At the DFT-PBE level, monoclinic YSc3Al2N6 (space group C2, #5) (+2% biaxial strain parallel to (001)) shows a largest N–ligand distance in the first coordination shell of 2.370 Å and an out-of-plane strain ε⊥ for the (001) orientation of -0.810 %. At the DFT-PBE level, monoclinic WMo7N8 (space group P2/m, #10) (+3% [100] uniaxial strain) shows a largest N–ligand distance in the first coordination shell of 2.238 Å and an average transverse strain of -0.681 %. According to DFT-r2SCAN, orthorhombic HfTiN (space group Pmn2_1, #31) (-1.6% [010] uniaxial strain) has a largest N–ligand distance in the first coordination shell of 2.216 Å and an average transverse strain of 0.753 %. At the DFT-PBEsol level, orthorhombic CrW3C2N2 (space group Fmm2, #42) (-2.4% biaxial strain parallel to (001)) shows a largest N–ligand distance in the first coordination shell of 2.190 Å and an out-of-plane strain ε⊥ for the (001) orientation of 1.461 %. According to DFT-PBE, sinoite (Si2N2O) (-2.4% [010] uniaxial strain) has a largest N–ligand distance in the first coordination shell of 1.733 Å and an average transverse strain of 0.343 %. According to DFT-r2SCAN, monoclinic InAl3N4 (space group Cm, #8) (+3% [010] uniaxial strain) has a largest N–ligand distance in the first coordination shell of 2.129 Å and an average transverse strain of -0.778 %. According to DFT-r2SCAN, monoclinic YSc4N5 (space group C2/m, #12) (-1% biaxial strain parallel to (001)) has a largest N–ligand distance in the first coordination shell of 2.368 Å and an out-of-plane strain ε⊥ for the (001) orientation of 0.532 %. According to DFT-PBE, monoclinic HfWMo2N4 (space group P2/m, #10) (pressurized to 4 GPa) has a largest N–ligand distance in the first coordination shell of 2.235 Å and a volume change of -1.201 %. According to DFT-r2SCAN, monoclinic HfNb5N6 (space group C2/m, #12) (-1.2% [100] uniaxial strain) has a largest N–ligand distance in the first coordination shell of 2.353 Å. At the DFT-PBEsol level, monoclinic ZrNbMoN3 (space group P2_1/m, #11) (-1% [001] uniaxial strain) shows a largest N–ligand distance in the first coordination shell of 2.247 Å and an average transverse strain of 0.255 %. At the DFT-PBE level, Hf3ZrN2 (space group Amm2) (+0.75% biaxial strain in the (100) plane) shows a largest N–ligand distance in the first coordination shell of 2.290 Å and an out-of-plane strain ε⊥ for the (100) orientation of -0.378 %. According to DFT-PBEsol, monoclinic Al3Ta3N8 (space group Pm, #6) (+1.5% biaxial strain parallel to (001)) has a largest N–ligand distance in the first coordination shell of 2.195 Å and an out-of-plane strain ε⊥ for the (001) orientation of -1.435 %. According to DFT-PBE, monoclinic SnGe3Si2N8 (space group Pm, #6) (remark: doubtful: the result may have an error that comes from the set-up or the analysis) has a largest N–ligand distance in the first coordination shell of 2.012 Å. At the DFT-PBE level, BaCeNCl3 (space group Ima2) (+2.4% biaxial strain in the (001) plane) shows a largest N–ligand distance in the first coordination shell of 2.100 Å and an out-of-plane strain ε⊥ for the (001) orientation of 0.691 %. At the DFT-r2SCAN level, Ga5N2As3 (space group Imm2) (at 12 GPa) shows a largest N–ligand distance in the first coordination shell of 2.025 Å and a volume change of -9.917 %. At the DFT-r2SCAN level, orthorhombic ScInN2 (space group Pmn2_1, #31) shows a largest N–ligand distance in the first coordination shell of 2.177 Å. According to DFT-PBE, VNCl (space group Cmmm) (at 2 GPa) has a largest N–ligand distance in the first coordination shell of 1.965 Å and a volume change of -1.661 %. According to DFT-r2SCAN, TiNb4CN4 (space group C2/m) (+1% uniaxial strain along [100]) has a largest N–ligand distance in the first coordination shell of 2.261 Å and an average transverse strain of -0.314 %. At the DFT (LDA) level, monoclinic AlB5N6 (space group Cm, #8) (-2.4% biaxial strain parallel to (100)) shows a largest N–ligand distance in the first coordination shell of 1.802 Å and an out-of-plane strain ε⊥ for the (100) orientation of 0.981 %. At the DFT-PBEsol level, monoclinic Sc5InN6 (space group P2/m, #10) (+2.4% biaxial strain parallel to (001)) shows a largest N–ligand distance in the first coordination shell of 2.354 Å and an out-of-plane strain ε⊥ for the (001) orientation of -1.148 %. At the rev-vdW-DF2 level, orthorhombic BN (space group Fmm2, #42) (-1.2% biaxial strain parallel to (010)) shows a largest N–ligand distance in the first coordination shell of 1.432 Å and an out-of-plane strain ε⊥ for the (010) orientation of -0.114 %. At the DFT-r2SCAN level, orthorhombic ZrNbW2N4 (space group Pmm2, #25) (-1% biaxial strain parallel to (001)) shows a largest N–ligand distance in the first coordination shell of 2.275 Å and an out-of-plane strain ε⊥ for the (001) orientation of 0.693 %. According to DFT-PBE, orthorhombic In5GaN6 (space group Pmm2, #25) (+1.5% biaxial strain parallel to (001)) has a largest N–ligand distance in the first coordination shell of 2.206 Å and an out-of-plane strain ε⊥ for the (001) orientation of -1.938 %. At the DFT-PBE level, SnGeN2 (space group Ima2) (+1.5% biaxial strain in the (010) plane) shows a largest N–ligand distance in the first coordination shell of 1.939 Å and an out-of-plane strain ε⊥ for the (010) orientation of -0.864 %. According to DFT-r2SCAN, monoclinic Ta2Nb2CN3 (space group Cm, #8) (-1.5% [100] uniaxial strain) has a largest N–ligand distance in the first coordination shell of 2.363 Å and an average transverse strain of 0.521 %. At the DFT-PBE level, Mo3W5N8 (space group C2/m) (-2.4% uniaxial strain along [001]) shows a largest N–ligand distance in the first coordination shell of 2.195 Å and an average transverse strain of 0.713 %. At the DFT (LDA) level, Ga3AlN2AsP (space group Cm) (+0.75% biaxial strain in the (010) plane) shows a largest N–ligand distance in the first coordination shell of 2.050 Å and an out-of-plane strain ε⊥ for the (010) orientation of -0.617 %. According to DFT-PBEsol, monoclinic MgScGaSnN4 (space group Pm, #6) (+1.2% biaxial strain parallel to (100)) has a largest N–ligand distance in the first coordination shell of 2.126 Å and an out-of-plane strain ε⊥ for the (100) orientation of -1.243 %. At the DFT-PBEsol level, Mg2GeSiN4 (space group Pc) (-0.8% uniaxial strain along [100]) shows a largest N–ligand distance in the first coordination shell of 2.105 Å and an average transverse strain of 0.181 %. At the DFT-PBEsol level, Ga3AlN2As2 (space group Cmm2) (-1% biaxial strain in the (001) plane) shows a largest N–ligand distance in the first coordination shell of 2.059 Å and an out-of-plane strain ε⊥ for the (001) orientation of 1.198 %. According to DFT-PBE, Mg7SiN6 (space group Ibam) (+1.6% biaxial strain in the (001) plane) has a largest N–ligand distance in the first coordination shell of 2.261 Å and an out-of-plane strain ε⊥ for the (001) orientation of -1.480 %. According to DFT-PBE, orthorhombic HfZrTi2N4 (space group Pmmm, #47) has a largest N–ligand distance in the first coordination shell of 2.244 Å.